Computed values

According to r2SCAN with semicore states, an O atom (bonded to 2 In and 1 Zn at 1.93 to 2.06 Å) in non-crystalline InGaZnO$_4$ formed by cooling at 3 kelvin per picosecond (melt-quench model no. 1, without defects) (remark: such values missed their lab check; a learned potential made the glass) has a ¹⁷O QCC (C_Q) of 5.02 MHz.